Calculated properties

[Fe(C2O4)(OH)(H2O)3]⁻ in aqueous solution, octahedral, quintet, ligand bound by 2 carboxyl O; ligand, in any protonation state: oxalate
functional: B3LYP-D4/C-PCM with no outer waters
shortest Fe–O bond distance to the ligand's carboxyl O: 2.124 Å
longest bond distance between Fe and a carboxyl O of the ligand: 2.186 Å
length of the Fe–O(H) bond: 1.956 Å
minimum Fe–O(H2O) bond distance: 2.240 Å
largest Fe–Ow bond distance: 2.276 Å